DFT results

Compound	Symmetry	Case	Method	Remark	Surface formation energy [J/m²]
NbW2Mo	Fm-3m	(110) surface, 6.7 Å film	MACE-MPA-0 (machine-learned potential)	-	3.00
InGaO2	R-3m	(11-20) surface, 9.0 Å film	HISS	doubtful: it includes the strain energy of another functional's geometry	1.34